Calculated properties

BaV4O10 (P-1) / r2SCAN+U / mass density 4.12 g/cm3 / decomposition energy (negative if stable) 16 meV/atom